Simulation summary

In2AsSb in P3m1, +1.5% uniaxial strain along [0001] by PET-OMat-S (machine-learned potential) -> strain energy 1.890 meV per atom, uniaxial stress (+ tensile, − compressive) 1.204 GPa
epsilon-Fe, applied [1-100]–[11-20] shear of +3.38% by MEAM (force field) -> strain energy -1.913 meV per atom, σ$_{shear}$ 1.001 GPa
CuAu-ordered Ga2AsP in P-4m2, -1.5% biaxial strain in the (001) plane by PET-OMat-S+D3(BJ) (machine-learned potential) -> strain energy 3.708 meV per atom, average in-plane normal stress (+ tensile, − compressive) -1.873 GPa
orthorhombic Ga$_{4}$P$_{3}$As in Amm2, ε_[100] = +0.75%, uniaxial by LDA -> strain energy 0.434 meV per atom, uniaxial stress (+ tensile, − compressive) 1.009 GPa
monoclinic Ge$_{2}$Sb$_{2}$Te$_{5}$ in Cm, ε_[001] = -1.5%, uniaxial by PET-MAD-S 1.6 (machine-learned potential) -> strain energy 1.411 meV per atom, uniaxial stress (+ tensile, − compressive) -0.925 GPa
Al2NP in R3m, -3% uniaxial strain along [1-100] by AM05 -> strain energy 5.231 meV per atom, uniaxial stress (+ tensile, − compressive) -4.064 GPa
orthorhombic TiPtSiGe in Pmn2$_{1}$, uniaxial [100] strain of +3%, laterally clamped by PBE -> strain energy 7.804 meV per atom, uniaxial stress (+ tensile, − compressive) 5.359 GPa
TiWAs2 in Imm2, +1% biaxial strain in the (010) plane by PBEsol -> strain energy 2.199 meV per atom, average in-plane normal stress (+ tensile, − compressive) 2.430 GPa
B3 AlP, (001) plane strained biaxially by +2% by r²SCAN -> strain energy 6.706 meV per atom, average in-plane normal stress (+ tensile, − compressive) 2.633 GPa
perovskite BaSnO$_{3}$, ε_[001] = -1%, uniaxial by rigid-ion Morse (force field) -> strain energy 0.975 meV per atom, uniaxial stress (+ tensile, − compressive) -2.253 GPa
cubic Mg$_{3}$ZnO$_{4}$ in Pm-3m, applied [001]–[110] shear of +1.2% by r²SCAN -> strain energy 0.592 meV per atom, σ$_{shear}$ 1.675 GPa
orthorhombic Ag$_{5}$CuSn$_{2}$ in Pmm2, -3% biaxial strain in (010), no Poisson relaxation by vdW-DF-cx (remark: doubtful) -> strain energy 25.78 meV per atom
Cu2InGaO4 in P-3m1, -2% uniaxial strain along [0001] by MACE-MPA-0 (machine-learned potential) -> strain energy 4.584 meV per atom, uniaxial stress (+ tensile, − compressive) -5.695 GPa
Mg2AuAg in Fm-3m, +3% biaxial strain in the (111) plane by PBE (remark: doubtful) -> strain energy 13.96 meV per atom
ZrTi2N3 in Immm, -3% uniaxial strain along [010], other dimensions held by PET-MAD-S 1.6 (machine-learned potential) -> strain energy 17.57 meV per atom, uniaxial stress (+ tensile, − compressive) -18.70 GPa
GeBiSbTe4 in C2/m, -2.4% biaxial strain in the (001) plane, other dimensions held by MACE-MPA-0 (machine-learned potential) -> strain energy 10.88 meV per atom, average in-plane normal stress (+ tensile, − compressive) -2.474 GPa
rhombohedral LaLuAl$_{2}$O$_{6}$ in R32, ε_[0001] = -1%, uniaxial by MACE-MPA-0+D3(BJ) (machine-learned potential) -> strain energy 1.161 meV per atom, uniaxial stress (+ tensile, − compressive) -3.603 GPa
PbSnSe2 in R-3m, +2.4% uniaxial strain along [11-20] by PET-OMat-S (machine-learned potential) -> strain energy 2.080 meV per atom, uniaxial stress (+ tensile, − compressive) 0.988 GPa
α-MgSO$_{4}$, (001) plane strained biaxially by -0.5% by PET-MAD-S 1.6 (machine-learned potential) -> strain energy 0.335 meV per atom, average in-plane normal stress (+ tensile, − compressive) -1.003 GPa
orthorhombic SnSiO$_{4}$ in Cmmm, (001) plane strained biaxially by -0.5% by PW91 -> strain energy 0.646 meV per atom, average in-plane normal stress (+ tensile, − compressive) -1.976 GPa
trigonal AuNiPdSn in P3m1, (11-20) plane strained biaxially by -3% by PBEsol (remark: doubtful) -> strain energy 10.71 meV per atom
Ga2AlP3 in Cmc21, +2.4% biaxial strain in the (100) plane by PET-OMat-S (machine-learned potential) -> strain energy 12.43 meV per atom, average in-plane normal stress (+ tensile, − compressive) 3.866 GPa
Ti3VSi4 in Pmmm, -3% biaxial strain in the (010) plane by MACE-MPA-0 (machine-learned potential) -> strain energy 23.00 meV per atom, average in-plane normal stress (+ tensile, − compressive) -9.561 GPa
monoclinic W$_{5}$Mo$_{2}$ in C2/m, (010) plane strained biaxially by -0.8% by EAM (force field) -> strain energy 3.432 meV per atom, average in-plane normal stress (+ tensile, − compressive) -4.396 GPa
Cd3ZnS2Se2 in Pm, +2.4% biaxial strain in the (001) plane, other dimensions held by Stillinger-Weber (force field) -> strain energy 13.22 meV per atom, average in-plane normal stress (+ tensile, − compressive) 3.392 GPa
orthorhombic Fe$_{6}$CoNi in Amm2, (001) plane strained biaxially by +0.5% by EAM (force field) -> strain energy 0.579 meV per atom, average in-plane normal stress (+ tensile, − compressive) 1.580 GPa
orthorhombic WMoIrPt in Pmm2, ε_[001] = -2%, uniaxial by MACE-MPA-0 (machine-learned potential) -> strain energy 9.486 meV per atom, uniaxial stress (+ tensile, − compressive) -10.22 GPa
cubic GeSi$_{7}$ in P-43m, ε_[111] = +2%, uniaxial by PBE -> strain energy 4.265 meV per atom, uniaxial stress (+ tensile, − compressive) 3.318 GPa
Fe2PtNi in Pmmm, +3% biaxial strain in the (001) plane by EAM (force field) -> strain energy 16.25 meV per atom, average in-plane normal stress (+ tensile, − compressive) 7.252 GPa
trigonal Ga$_{2}$TeSe in P3m1, ε_[11-20] = +0.8%, uniaxial by PBE+D3(BJ) -> strain energy 0.337 meV per atom, uniaxial stress (+ tensile, − compressive) 0.557 GPa
half-Heusler NiZnSb, uniaxial [111] strain of +1.5%, laterally clamped by PET-MAD-S 1.6 (machine-learned potential) -> strain energy 1.904 meV per atom, uniaxial stress (+ tensile, − compressive) 2.384 GPa
monoclinic Ag$_{2}$Cu$_{3}$Al$_{5}$ in C2/m, applied [001]–[010] shear of +6.75% by EAM (force field) (remark: doubtful: it relaxed to a cell whose proportions differ from the given one's by over 8%) -> strain energy 4.360 meV per atom, σ$_{shear}$ 1.114 GPa